compound & space group & method & result \\
\hline
CrZr$_{3}$(P$_{2}$O$_{7}$)$_{4}$ & P1 & r2SCAN & ρ 2.98 g/cm³; decomposition energy ΔE$_{d}$ (compound minus competing phases) 33 meV per atom; energy of cohesion 5.86 eV per atom \\
BeO (1 1 0) surface & F-43m & r2SCAN & ionization potential 7.54 eV \\